Calculated properties

Compound & Space group & System & Method & Remark & Result \\
\hline
ZnO in the wurtzite structure with 2.08% of its O atoms removed without charge compensation & - & Zn48O47 supercell, zero stress & PBEsol & the same calculation in HSE06 missed its lab check & calculated E_gap (counting any defect levels) 1.2 eV \\
bare RuAl (110) substrate & - & surface Ru atom (bonded to H, 6 Al and 4 Ru, and to Si of the adsorbate; 0.1 Å above the adsorbate-free surface's top heavy atom; one of 2 alike) beside reacted trisilylamine (split into H4NSi3 (on Al and Ru) and 5 × H (on Ru)), surface concentration Γ = 1.00 nm⁻² & RPBE ΔSCF on r²SCAN+rVV10 geometries & its lab check passed, but had no case like this; other products may be lower & Ru 3d5/2 CLS relative to the substrate component 0.23 eV \\
planar-constrained hexagonal h-AlN with 16.7% of the cations replaced by Mg and 8.33% by Ta & - & ε_xx = ε_yy = -1% referred to the wurtzite phase's (0001) plane, one SQS realization, Al36Mg8Ta4N48 & r²SCAN+rVV10 & not checked against measurements & unit-cell edge length a 3.148 angstrom; unit-cell parameter c 4.484 angstrom \\
tetragonal (P42/nmc) ZrO2 with Y on 6.25% of the cation sites, Si on 3.12% of the cation sites and compensating vacancies on 1.56% of the O sites & - & stress-free, one quasi-random Zr29Y2SiO63 cell & HSE06 & the same calculation in r2SCAN+rVV10 missed its lab check; the tetragonal cell is distorted, and is tetragonal only on average & mean strain-clamped static permittivity, electronic plus ionic 38.1; minimum principal value of the static relative permittivity tensor at fixed strain 22.2; intermediate principal clamped static permittivity ε^S 41.6; largest principal static dielectric constant at fixed strain 50.4 \\
gaseous Ti(SiH3)(OMe)3 & - & name: trimethoxo(silyl)titanium & binary-encounter-Bethe (BEB) theory on Hartree-Fock orbitals with an ωB97M-V threshold & not checked against measurements; Hartree-Fock's electronic state may differ from DFT's & total cross section for ionization by electron impact at 70 eV 20.0 Å²; total cross section for ionization by electron impact at 100 eV 19.8 Å²; total cross section for ionization by electron impact at 200 eV 16.1 Å²; total cross section for ionization by electron impact at 500 eV 9.67 Å²; total cross section for ionization by electron impact at 1000 eV 5.91 Å² \\
hydroxylated monoclinic ZrO2(-111), with 4.5 bridging OH per nm² & - & reaction O-H* + HfI4 → O-HfI3* + HI, 1.33 nm² cell & rev-vdW-DF2//r²SCAN+rVV10 & r2SCAN+rVV10 missed its lab check on barriers; a lower path may exist; other bonds change too & apparent activation energy relative to the separated reactants -1.62 eV \\
compacted SiO2 glass & - & one NH3 molecule, most stable site in a single supercell, center 2.89 Å from the nearest unperturbed host atom, shortest guest–host distance d(H–O) = 2.24 Å, static & r²SCAN+rVV10 & the glass is a bond-switching model & net charge of the molecule from Bader analysis 0.01 e; greatest distance between bonded atoms of the molecule 1.021 angstrom; largest atomic displacement u_max (glass atoms only) 0.15 angstrom; strain energy of the glass network 0.06 eV \\
amorphous HfO2 with 6.7 OH per nm² & - & reaction O-H* + HfCp(NMe2)3 → O-Hf(C5H5)(NMe2)2* + HNMe2 (HfCp(NMe2)3 = (cyclopentadienyl)tris(dimethylamido)hafnium) at a full inhibitor layer of butyl(dimethylamino)dimethylsilane (bound by SiMe2(nBu)(NMe2) + H* → SiC6H15* + C2H7N; 2.5 per nm²), 1.19 nm² cell, gas at 10 Pa & transition-state theory on r²SCAN+rVV10 & not checked against measurements; from a constrained structure, not a true saddle; one patch of a glass that a learned potential made; the final products' energy is unknown; with estimated vibrations & log10 of the site-normalised net rate (s⁻¹) at 150 °C, parallel reactions not considered -74.3; log10 of the site-normalised net rate (s⁻¹) at 250 °C, parallel reactions not considered -61.4; log10 of the site-normalised net rate (s⁻¹) at 350 °C, parallel reactions not considered -52.7 \\
gas-phase dissociation GaMe(NMe2)2⁻ → Ga(NMe2)2⁻ + CH3 & - & - & ωB97M-V//ωB97X-D3(BJ) & not checked against measurements; the ion is at best metastable & E_diss at 0 K 1.51 eV \\
O at the Σ7 (321)[-111] symmetric tilt grain boundary in fcc Rh & - & one solute atom per 0.81 nm² & RPBE & the same calculation in r2SCAN missed its lab check & energy change on moving the solute from an interstitial site in bulk Rh to the most stable segregation site -0.94 eV \\
gas-phase reaction AuCl(N2) → AuCl + N2 & - & - & a collision-limit estimate on CCSD(T)//PBE0-D3(BJ) & not checked against measurements & upper-limit estimate of log10(k_∞ / s⁻¹) at T = 200 °C 5.6; upper-limit estimate of log10(k_∞ / s⁻¹) at T = 300 °C 7.7; upper-limit estimate of log10(k_∞ / s⁻¹) at T = 400 °C 9.1 \\
Σ53 (6-41)[11-2] symmetric tilt grain boundary in bcc W & - & - & RPBE & the same calculation in r2SCAN missed its lab check & specific grain boundary energy 2.558 J m-2 \\
interstitial H in amorphous In-Ga-Zn oxide (In:Ga:Zn = 2:1:1) & - & charge +1, as a hydroxyl whose O is bonded to In at 2.22 Å, In at 2.30 Å, In at 2.45 Å, with the next O 1.8 Å from H & r2SCAN & a learned potential made the glass; this method's wavenumbers just missed their lab check & O-H stretching vibration wavenumber without anharmonic correction 3325 cm-1; O–H distance 0.986 angstrom; Bader net charge on hydrogen 0.60 e \\
CrB-type YGe & Cmcm & axes c < a < b & PBEsol + Boltzmann transport with electron-phonon scattering & the same calculation in r2SCAN missed its lab check on Hall coefficients for a constant mean free path; so anisotropic that a polycrystal's value can lie far from the mean & ordinary R_H at 295 K (H ∥ a, low-field limit, negative if electron-like) 0.279 ×10⁻¹⁰ m³/C; normal Hall coefficient at 295 K (low field along b, negative for n-type conduction) 4.88 ×10⁻¹⁰ m³/C; R_H (ordinary, B → 0, B ∥ c, T = 295 K, negative if electron-like) 10.8 ×10⁻¹⁰ m³/C; orientationally averaged weak-field ordinary Hall coefficient at 295 K 5.31 ×10⁻¹⁰ m³/C; μ_Hall (295 K, e-ph scattering only, from direction-averaged quantities) 21 cm²/Vs \\
gas-phase ion-pair dissociation e⁻ + FeO(OH) → Fe(OH)⁺ + O⁻ + e⁻ & - & - & B2GP-PLYP-D3(BJ)//ωB97X-D3(BJ) & not checked against measurements; a ground state's spin is unsure & thermodynamic threshold (T = 0 K) 10.68 eV \\
c-Si & - & lithium interstitial, defects of charge +1 at 1 × 10²⁰ cm⁻³, no scattering by free electrons or holes & HSE06 (partly with r²SCAN force constants) + T-matrix and Boltzmann transport & the same calculation in r2SCAN missed its lab check on dopants that give free carriers & mean inverse phonon lifetime at 1 THz from defect-induced force-constant changes alone 0.0053 ns⁻¹; mean inverse phonon lifetime at 1.5 THz from defect-induced force-constant changes alone 0.031 ns⁻¹; mean inverse phonon lifetime at 2 THz from defect-induced force-constant changes alone 0.11 ns⁻¹; mean inverse phonon lifetime at 3 THz from defect-induced force-constant changes alone 1.2 ns⁻¹; mean inverse phonon lifetime at 4 THz from defect-induced force-constant changes alone 14 ns⁻¹; mean inverse phonon lifetime at 6 THz from defect-induced force-constant changes alone 42 ns⁻¹ \\
beta-Ga2O3 & C2/m & Tc on Ga's site, on the Ga site with 6 O neighbours at a mean 2.00 Å, net spin 2 μB at charge +2 and 3 μB at charge +1 & r2SCAN & such values missed their lab check & effective vibrational quantum ħΩ at charge +2 along the generalized coordinate Q between charge states +2 and +1 42 meV; relaxation energy in charge state +1, from the equilibrium geometry of charge state +2 0.86 eV; S_HR in charge state +1, from the geometry of charge state +2 17; effective vibrational quantum ħΩ at charge +1 along the generalized coordinate Q between charge states +2 and +1 44 meV; PL band width W(0 K) for electron capture by the +2 state 0.53 eV \\
a-In–Ga–Zn–O with cation ratio In:Ga:Zn = 1:3:6 & - & Zn atom (bonded to 4 O at 1.90 to 2.16 Å), quenched structure 3, no defects & r2SCAN & such values missed their lab check; a learned potential made the glass & ⁶⁷Zn NMR quadrupolar coupling parameter C_Q 31.7 MHz; η (EFG) 0.48 \\
the reaction Ti(NH3)F4* → Ti(NH3)F3* + F* on N/Ti-terminated TiN(100) & - & - & r²SCAN+rVV10//rev-vdW-DF2 & this method puts whole depositions too far uphill & reaction energy relative to isolated adsorbed species, without coadsorbate interactions 1.19 eV \\
gas-phase Ir(OAc)3 fragmentation yielding Ir(OAc)2 and OAc & - & - & PBE0-D3(BJ)//ωB97X-D3(BJ) & not checked against measurements & bond cleavage energy at 0 K 3.26 eV \\
amorphous carbon-doped silicon oxide (SiCOH) with a methyl/Si molar ratio of two thirds (represented by Si27C18O45H54) & - & reaction Si-CH3 + HBr → Si-Br + CH4 of one molecule with one Si-CH3 bond, 3-bond average, typical sites & rev-vdW-DF2 on r²SCAN+rVV10 geometries & barely checked against measurements; the glass is a bond-switching model; probably about 0.2 eV too low, to judge by coupled cluster on molecules; at some sites a higher saddle may lie on the way & reaction barrier measured from the free molecule and the empty glass 1.50 eV; energy barrier relative to the most stable pre-reaction complex at the bond 1.86 eV \\
clean surface of InGaZnO4 in the amorphous phase & - & Cl atom (bonded to In, and to In of the surface) of intact adsorbed InCl3, surface concentration Γ = 0.86 nm⁻² & r²SCAN ΔSCF on r²SCAN+rVV10 geometries & its lab check passed, but had no case like this; one small patch, and a learned potential made the glass & Cl 2p3/2 binding energy (referenced to the vacuum level of the adsorbate-free surface, calibrated to one measured line) 204.61 eV \\
hydrolysis of the Si–O bond in the SiO2 cluster model Si(OSiH3)2(OH)-OSiH3 by H2O in aqueous solution & - & associative mechanism, in pure water, 3 extra water molecules treated explicitly & r²SCAN-D4/SMD//B3LYP-D4 & this method missed its lab check & overall free-energy barrier ΔG‡ (25 °C, largest climb from the reactants or any earlier minimum) 72.4 kJ/mol; lg(k/s⁻¹) per bond from Eyring theory in pure H2O at 25 °C 0.1 \\
rhombohedral perovskite LaAlO3 & - & hydrogen replacing oxygen & HSE06 & - & minimum H–Al interatomic distance in charge state +1 2.00 angstrom; off-center displacement of H (charge state +1) 0.01 angstrom \\